Calculated properties

* interstitial Ir in amorphous Ta₃N₅, defect charge +2, ensemble average over cells: PBEsol on r2SCAN geometries (remark: not checked against measurements; a learned potential made the glass; a lower path may be missing; charge or spin leaves the guest in some cells) migration energy barrier to a distance of 10 Å, referenced to the lowest site 2.60 eV
* α-Al2O3 (space group R-3c), Mg on Al's site next to Zr on Al's site, charge -1, spin 1/2, about C1 symmetry, nucleus: O with 3 Al at 1.80 to 1.95 Å and 1 Zr at 2.09 Å, 2.09 Å from the atom with the most spin: r2SCAN on HSE06 geometries ¹⁷O CQ 2.29 MHz, N↑ − N↓ in the atom's Voronoi cell 0.067 electrons